First-principles data

film of hexagonal ThNi₂(101̄1) on cubic GaN(110)
functional: r2SCAN+rVV10
shortest distance across: 1.94 Å
interface dipole: -1.27 eV

orthorhombic ZnSb(100) deposited on cubic GaAs(100)
functional: r2SCAN+rVV10 with HSE06 band edges
valence offset (film less substrate): 0.786 eV

film of cubic CaF₂(111) on orthorhombic AgCuS(001)
functional: r2SCAN+rVV10
work of separation: 0.518 J/m²
shortest distance across: 2.15 Å
interface dipole: -1.01 eV

film of cubic TiN(100) on tetragonal AcOBr(001)
functional: r2SCAN+rVV10
remark: this method failed a lab check: work of separation
work of separation: 0.433 J/m²

triclinic Nb₂Se₉(010) deposited on hexagonal GdInO₃(112̄0)
functional: r2SCAN+rVV10 with HSE06 band edges
remark: 4f levels left out
valence offset (film less substrate): 1.74 eV
conduction offset (film less substrate): -0.314 eV

film of monoclinic Ni₃Sn₄(001) on cubic GeTe(100)
functional: r2SCAN+rVV10
shortest distance across: 2.30 Å
interface dipole: 0.148 eV

rhombohedral GaF₃(011̄2) deposited on HfO₂(001) (Pbca), fit 2
functional: r2SCAN+rVV10 with HSE06 band edges
valence offset (film less substrate): -2.49 eV
conduction offset (film less substrate): -0.737 eV

Ge/ZnS₀.₀₆₂₅Se₀.₉₃₇₅ heterojunction, strained to GaAs (110)
functional: HSE06 + spin-orbit coupling
remark: this method failed a lab check: barrier for electrons
electron barrier from the first layer into the second: 0.0386 eV

orthorhombic NiSi(001) deposited on tetragonal AgAlSe₂(110)
functional: r2SCAN+rVV10 with HSE06 band edges
remark: this method failed a lab check: a barrier's change between two metals on one substrate
electron barrier: 1.01 eV
hole barrier: 1.30 eV

tetragonal AuI(001) deposited on hexagonal MoTe₂(0001)
functional: r2SCAN+rVV10 with HSE06 band edges
valence offset (film less substrate): -0.136 eV
conduction offset (film less substrate): 0.758 eV

R-3m Sr3P2O8(0001) on Fm-3m Rb2O(111)
functional: r2SCAN+rVV10
work of separation: 0.814 J/m²
shortest distance across: 2.39 Å
interface dipole: 1.66 eV

WTe₂/MoTeS heterobilayer
functional: r2SCAN+rVV10
remark: unreliable, as it has next to no gap
binding energy: 18.1 meV/Å²
spacing: 3.56 Å
interface dipole: -0.229 eV

orthorhombic PtGe₂(010) deposited on orthorhombic SnWO₄(010)
functional: r2SCAN+rVV10 with HSE06 band edges
remark: this method failed a lab check: a barrier's change between two metals on one substrate
electron barrier: 0.126 eV
hole barrier: 1.65 eV

film of cubic Al(110) on tetragonal Ag₄SiO₄(110), fit 3
functional: r2SCAN+rVV10
shortest distance across: 1.73 Å
interface dipole: 0.251 eV

film of orthorhombic MoO₃(100) on cubic AlP(110)
functional: r2SCAN+rVV10
work of separation: 0.997 J/m²
shortest distance across: 1.67 Å
interface dipole: 1.21 eV

Fe4 Ge2 Lu1 in Pnnm
functional: r2SCAN
formation energy: -0.28 eV per atom